Simulation summary

With rev-vdW-DF2, we obtain for CCCHCC(ads) on (Al,Co)-terminated CoAl(110) with O preadsorbed at 4.4 nm⁻² (0.91 nm² cell) (remark: the layer rearranges into a lower form than its reference) a closest C(ads)–Co(surf) contact of 1.89 Å, a closest C(ads)–Al(surf) contact of 2.37 Å, a maximum C–C bond distance in the adsorbate of 1.41 Å and a C-H bond length of the adsorbed species of 1.09 Å.
With rev-vdW-DF2, we obtain for CH2CNCCH2 adsorbed on Co/Si-terminated CoSi2(110) a closest C(ads)–Co(surf) contact of 2.05 Å, a closest C(ads)–Si(surf) contact of 1.90 Å, a closest N(ads)–Si(surf) contact of 1.84 Å, a C-H bond length of the adsorbed species of 1.09 Å, a maximum C–C bond distance in the adsorbate of 1.41 Å and a maximum C-N bond length within the adsorbate of 1.45 Å.